formula & symmetry & case & functional & E$_{vac}$ − E$_{CBM}$ [eV] \\
\hline
KB5O7(OH)2·H2O & P21/c & (110) surface, ending in H over BO, from the bulk band edges & r²SCAN+rVV10 & 0.52 \\
CoSr$_2$Ge$_2$O$_7$ & P-42$_1$m, no. 113 & (110) face, top layer GeO, then 2 O, from the bulk band edges & HSE06 hybrid DFT & 2.31 \\
CsNH$_4$O & P2$_1$/c, no. 14 & (010) face, top layer H, then NH, from the bulk band edges & HSE06 hybrid DFT & -0.27 \\
Hg2SnS2Br2 & P21/c & (001) surface, ending in 2 Br (out of HgBr2) over Sn, S and Sn, from the bulk band edges & HSE06 hybrid DFT & 3.68 \\
dibarium trisilicate & P2$_1$, no. 4 & (001) face, top layer O, then Ba, from the bulk band edges & HSE06 hybrid DFT & 0.06 \\
Tl$_2$Cd$_3$Sb$_3$ & C2/m, no. 12 & (010) face, top layer Tl2Cd3Sb3, then Tl2Cd3Sb3, from the bulk band edges & r²SCAN+rVV10 & 4.22 \\
Fe$_3$Ca$_2$O$_8$ & P-1, no. 2 & (01-1) face, top layer O, then O and Ca, from the bulk band edges & r²SCAN+U & 4.99 \\
Zn$_2$Si$_2$AsP$_3$ & C2, no. 5 & (11-1) face, top layer ZnSiAsP, then SiP, from the bulk band edges & r2SCAN meta-GGA & 4.02 \\
CuGd$_3$SiS$_7$ & P6$_3$, no. 173 & (11-20) face, top layer Gd (out of GdS), then Gd, S (out of GdS) and S, from the bulk band edges & r2SCAN meta-GGA & 2.30 \\
NbBaO$_3$ & P6$_3$/mmc, no. 194 & (10-11) face, top layer BaO, then Nb, from the bulk band edges & HSE06 hybrid DFT & 1.94 \\
gamma-tellurium dioxide & P2$_1$2$_1$2$_1$, no. 19 & (011) face, top layer Te, then 2 O, from the bulk band edges & HSE06 hybrid DFT & 2.73 \\
BaTa2O6 & Pmma & (001) surface, ending in 2 O over Ta2O2, from the bulk band edges & HSE06 hybrid DFT & 3.35 \\